*CH3OH → *CH2OH + *H on Mo(110) predosed with chlorine to 5.3 atoms nm⁻², 1.12 nm² cell
functional: rev-vdW-DF2
remark: this method missed its lab check on clean surfaces' barriers; the layer rearranges into a higher form than its reference, and a lower one may exist; the barrier may be too high, as the path starts above the reactants' lowest state
transition-state energy relative to the separately adsorbed products: 0.95 eV

surface reaction SiH2Cl2* → SiHCl2* + H* over CoSi(100) (Co/Si termination) at an iPr-dad coverage of 0.6 per nm², 1.56 nm² cell, iPr-dad: 1,4-diisopropyl-1,4-diazabutadiene
functional: optB88-vdW//rev-vdW-DF2
remark: the same calculation in rev-vdW-DF2 missed its lab check on clean surfaces' barriers
transition-state energy relative to the separately adsorbed products: 0.28 eV
ETS − E(gas-phase reactant): -1.57 eV

the reaction HCOOH* + F* → HCOO* + HF* on Ru(0001) precovered with 11.8 F per nm², 1.02 nm² cell
functional: rev-vdW-DF2
remark: this method missed its lab check on clean surfaces' barriers; an adsorbed state may be short-lived; only an estimate, as no saddle converged
transition-state energy relative to the separately adsorbed products: 1.23 eV

Si2H6* + Cl* → SiH3SiH2* + HCl* on Si-terminated Mo3Si(110) with a Cl precoverage of 8.9 per nm², 1.35 nm² cell
functional: r²SCAN+rVV10//rev-vdW-DF2
remark: the same calculation in rev-vdW-DF2 missed its lab check on clean surfaces' barriers; the layer rearranges into a higher form than its reference, and a lower one may exist; the barrier may be too high, as the path starts above the reactants' lowest state; the surface itself rearranges
transition-state energy relative to the separately adsorbed products: 1.36 eV

CH3CH2I* dissociation into CH2CH2I* + H* on the Ir(111) surface at an acac coverage of 3.1 nm⁻², 1.61 nm² cell, acac: acetylacetonate
functional: r²SCAN+rVV10//rev-vdW-DF2
remark: the same calculation in rev-vdW-DF2 missed its lab check on clean surfaces' barriers; the layer rearranges into a higher form than its reference, and a lower one may exist; an adsorbed state may be short-lived; the layer rearranges into a lower form than its reference; the layer has a lower arrangement that the search missed; the barrier may be too high, as the path starts above the reactants' lowest state; the search may have missed a lower arrangement of the layer
transition-state energy relative to the separately adsorbed products: 1.53 eV